DFT results

- reaction chain-C6* → CCCC* + C2* on Si-terminated C54-TiSi2(111), chain-C6: a chain of bare carbon atoms: harmonic transition-state theory on RPBE//rev-vdW-DF2 (remark: the surface itself rearranges) log10 of the rate constant of the forward reaction in s⁻¹ at 200 °C 1.7, log10 of the rate constant of the forward reaction in s⁻¹ at 300 °C 3.8, log10 of the rate constant of the forward reaction in s⁻¹ at 400 °C 5.3, base-10 logarithm of the per-site reverse rate constant in s⁻¹ at 300 °C and unit coverages 8.8
- the reaction MoO(C2H4)Cl3* → MoOCl3* + C2H4* on Mo(110): harmonic transition-state theory on r2SCAN+rVV10//rev-vdW-DF2 (remark: the same calculation in rev-vdW-DF2 missed its lab check on barriers; only an estimate, as no saddle converged) log10 of the rate constant of the forward reaction in s⁻¹ at 200 °C 0.5, log10 of the rate constant of the forward reaction in s⁻¹ at 300 °C 3.0, log10 of the rate constant of the forward reaction in s⁻¹ at 400 °C 4.7, base-10 logarithm of the per-site reverse rate constant in s⁻¹ at 300 °C and unit coverages -5.6
- *Ir(CH₂CHCH₂)₂ → *Ir(CH₂CHCH₂)(CH₂CHCH) + *H over Ir(211): harmonic transition-state theory on rev-vdW-DF2 (remark: this method missed its lab check on barriers) log10 of the rate constant of the forward reaction in s⁻¹ at 200 °C 9.6, log10 of the rate constant of the forward reaction in s⁻¹ at 300 °C 10.2, log10 of the rate constant of the forward reaction in s⁻¹ at 400 °C 10.6, base-10 logarithm of the per-site reverse rate constant in s⁻¹ at 300 °C and unit coverages 6.1
- the reaction Rh(CH3C(O)CC(CH3)O)(acac)2* → Rh(acac)2* + CH3C(O)CC(CH3)O* on Al/Rh-terminated RhAl(110), acac: acetylacetonate: harmonic transition-state theory on RPBE//rev-vdW-DF2 (remark: the surface itself rearranges; close to its periodic image, so may depend on the cell's size; the barrier may be too low, as DFT didn't follow the whole path; the barrier may be far too high, as the path may not begin at the reactant's lowest pose; the saddle is mainly another motion than the bond's breaking) log10 of the rate constant of the forward reaction in s⁻¹ at 200 °C 13.0, log10 of the rate constant of the forward reaction in s⁻¹ at 300 °C 13.1, log10 of the rate constant of the forward reaction in s⁻¹ at 400 °C 13.1